Calculated properties

| formula | space group | method | remark | energy of mixing ΔE_mix (reference states: W₃MoO₁₂ and Re₃MoO₁₂, both in space group P4mm) [meV/atom] |
|---|---|---|---|---|
| ordered ReW₀.₅Mo₀.₅O₆ | P4mm | MACE-MPA-0 (machine-learned potential) | doubtful: the cell and its end members may not have kept one structure | 4.142 |